Simulation summary

Os4AlSi3 in Im-3m
functional: r2SCAN meta-GGA
bulk modulus: 306 GPa

Cu₂₁S₄₂Se₂W₁₁ in No. 5
functional: r2SCAN meta-GGA
bulk modulus: 22 GPa

O₂Pb in No. 62
functional: r2SCAN meta-GGA
bulk modulus: 52 GPa
lab value: O2Pb (III): bulk modulus = 223 GPa

As₈In₂₂MnSe₂₄Si in No. 8
functional: r²SCAN+rVV10
bulk modulus: 33 GPa